Calculated properties

Within ωB97M-V without VV10//ωB97X-D3(BJ), gaseous CuCl(PMe3) (name: chloro(trimethylphosphine)copper) (remark: not checked against measurements) is found to have a mean static electronic polarizability of 15.3 Å³.